Simulation summary

Q: What does DSH give for InFeB2O6 (R-3) (remark: not the ground state)?
A: The total magnetic moment per atom is 0.50 Bohr magnetons per atom.

Task: estimate the HSE06 result for RuNiCu₄ (P4/mmm).
Answer: C33 207.6 GPa, C44 90.32 GPa, ν_VRH 0.349, isotropic aggregate VP 5.091 km/s, vt (polycrystal) 2.453 km/s and elastic-constant Debye temperature TD 359.5 K

Q: What does GGA-PBEsol give for K3Au2Br (P4/mmm)?
A: The theoretical Eg (direct) is 1.639 eV.

Q: What does r²SCAN+rVV10 give for LaRuBiO₆ (P312)?
A: The volume is 14.5 Å³/atom.